First-principles data

r2SCAN gives orthorhombic Sr2Pd5Zn4 [Fmmm] an unscreened plasma energy of the conduction electrons of 4.39 eV, a minimum principal-axis bare plasma energy ħω_p,min of 3.34 eV, a lowest plasmon frequency of 7.36 eV, a −Re(ε)/Im(ε) at a wavelength of 633 nm of 0.41, a solar absorptance at zero transmittance of 39 % and a luminous transmittance of a 10 nm thick film of 33 %.
r2SCAN predicts that RuPd4Al5 [P4/mmm] has an unscreened plasma energy of the conduction electrons of 6.03 eV, a minimum principal-axis bare plasma energy ħω_p,min of 4.61 eV, a lowest plasmon frequency of 18.70 eV, a −Re(ε)/Im(ε) at a wavelength of 633 nm of 1.0, a solar absorptance at zero transmittance of 34 % and a luminous transmittance of a 10 nm thick film of 51 %.
r2SCAN gives orthorhombic La3Ag2Zn2 [Immm] an unscreened plasma energy of the conduction electrons of 2.80 eV, a minimum principal-axis bare plasma energy ħω_p,min of 2.35 eV, a lowest plasmon frequency of 11.04 eV, a −Re(ε)/Im(ε) at a wavelength of 633 nm of 0.94, a solar absorptance at zero transmittance of 34 % and a luminous transmittance of a 10 nm thick film of 35 %.
r2SCAN gives tetragonal Sr2PtGa10 [I4/mmm] an unscreened plasma energy of the conduction electrons of 4.77 eV, a minimum principal-axis bare plasma energy ħω_p,min of 3.04 eV, a lowest plasmon frequency of 13.45 eV, a solar absorptance at zero transmittance of 37 %, a luminous transmittance of a 10 nm thick film of 20 % and a width of the hyperbolic frequency range of 0.00 eV.